DFT results

Formula, Symmetry, System, Method, Remark, Result
GeO2, "C2/c, monoclinic", +1.6% (001) biaxial strain, PBE, -, "energy relative to the unstrained cell 1.298 meV/atom; mean in-plane stress, positive in tension 1.103 GPa"
γ-Li3VO4, -, -3% [001] uniaxial strain, PBEsol, -, "energy relative to the unstrained cell 1.749 meV/atom; uniaxial stress, positive in tension -1.392 GPa"
KLiNb2O6, R3, "-3% biaxial strain in the (0001) plane, other dimensions held", MACE-MPA-0 (machine-learned potential), -, "energy relative to the unstrained cell 20.56 meV/atom; mean in-plane stress, positive in tension -7.574 GPa"
In4GaP3Sb2, "R3m, rhombohedral", -1.5% (11-20) biaxial strain, WC, -, "energy relative to the unstrained cell 3.917 meV/atom; mean in-plane stress, positive in tension -1.510 GPa"
wurtzite AlP, -, +2% [1-100] uniaxial strain, PBEsol+D3(BJ), -, "energy relative to the unstrained cell 3.047 meV/atom; uniaxial stress, positive in tension 2.482 GPa"
AlInGa6P2As6, "Cm, monoclinic", +1.5% shear deformation between [100] and [010], SevenNet-l3i5+D3(BJ) (machine-learned potential), -, energy relative to the unstrained cell 0.521 meV/atom; shear stress 0.492 GPa
cubic BaF2, -, -2% (110) biaxial strain, PW91, -, "energy relative to the unstrained cell 5.577 meV/atom; mean in-plane stress, positive in tension -1.942 GPa"
BiSbO4, P21/c, -3% biaxial strain in the (001) plane, SevenNet-l3i5+D3(BJ) (machine-learned potential), -, "energy relative to the unstrained cell 7.117 meV/atom; mean in-plane stress, positive in tension -1.305 GPa"
α-quartz SiO2, "P3_221, trigonal", +0.5% (0001) biaxial strain, PBEsol, -, "energy relative to the unstrained cell 0.096 meV/atom; mean in-plane stress, positive in tension 0.367 GPa"
ordered Mg0.8Zn0.2O, "R-3m, rhombohedral", -1.5% [0001] uniaxial strain, rigid-ion Morse (force field), -, "energy relative to the unstrained cell 1.752 meV/atom; uniaxial stress, positive in tension -3.962 GPa"
4H-SiC, -, -1.6% (0001) biaxial strain, GFN1-xTB (tight binding), -, "energy relative to the unstrained cell 9.138 meV/atom; mean in-plane stress, positive in tension -8.295 GPa"
NbMoN2, "P-3m1, trigonal", -3% [0001] uniaxial strain, r2SCAN, doubtful, energy relative to the unstrained cell 21.29 meV/atom
GaAl2N3, "P3m1, trigonal", +2% (0001) biaxial strain, PBE+D3(BJ), -, "energy relative to the unstrained cell 11.71 meV/atom; mean in-plane stress, positive in tension 8.708 GPa"
RuNiGe4, "R-3m, rhombohedral", +1% (10-10) biaxial strain, PET-OMAD-S (machine-learned potential), -, "energy relative to the unstrained cell 0.973 meV/atom; mean in-plane stress, positive in tension 1.022 GPa"
marcasite-type RuSb2, "Pnnm, orthorhombic", -2% (001) biaxial strain, PET-OMat-S+D3(BJ) (machine-learned potential), -, "energy relative to the unstrained cell 19.86 meV/atom; mean in-plane stress, positive in tension -7.859 GPa"
ordered Sc0.25Al0.75N, "Pm-3m, cubic", +3% [110] uniaxial strain, PET-MAD-S 1.6 (machine-learned potential), -, "energy relative to the unstrained cell 11.80 meV/atom; uniaxial stress, positive in tension 13.44 GPa"